1. hydrolysis of Si(OH)3–OSi(OH)3 (a cluster mimicking SiO2) at the Si–O bond promoted by H3PO4(aq), 3 extra explicit H2O, [etchant] = 1 M, associative pathway: ωB97M-V/C-PCM//B3LYP-D4 (remark: this method missed its lab check; a lower path may exist) activation free energy at 25 °C (largest rise from the reactants or any earlier minimum) 92.7 kJ/mol, base-10 logarithm of the per-bond Eyring rate in s⁻¹ at 25 °C and an etchant concentration of 1 mol L⁻¹ -3.4
2. aqueous-phase scission of the silicon–oxygen bond in Si(OSiH3)2F-OSiH3 (a molecular model for SiO2) by NH3, with 3 extra explicit water molecules and 1 M etchant, via an associative route other than the lowest route identified: ωB97M-V/SMD//B3LYP-D4 (remark: this method missed its lab check; the vibrations don't confirm a saddle) activation free energy at 25 °C (largest rise from the reactants or any earlier minimum) 79.2 kJ/mol
3. Sc–O bond cleavage in Sc(OH)2(H2O)-OSc(OH)2(H2O) (a cluster model of Sc2O3) by HF together with H3O⁺ in aqueous solution, with 3 extra explicit solvent waters and 1 molar etchant (already assembled), an alternative to the lowest-lying pathway found, new ligand first attaches to the metal center: LC-ωPBE-D3(BJ)/SMD//B3LYP-D4 (remark: this method missed its lab check; the metal has fewer neighbors than in many solids, so may react far more easily than its film; the metal may hold too few waters; ωB97M-V's barriers on metals are below measured ones; forms with a further bridge, which can be much lower, were left out) activation free energy at 25 °C (largest rise from the reactants or any earlier minimum) 59.2 kJ/mol
4. aqueous cleavage of the Si-O bond of Si(CH3)3-OSi(OH)3 (a cluster model of a silylated oxide or low-k film) by two HF, 3 extra explicit H2O, [preassociated etchant] = 1 M, direct route, no adduct: r²SCAN-D4/SMD//B3LYP-D4 (remark: this method missed its lab check) activation free energy at 25 °C (largest rise from the reactants or any earlier minimum) 86.8 kJ/mol, log10 of the reaction rate per bond in 1/s from the Eyring equation at 25 °C with the preassociated etchant complex at 1 M -2.4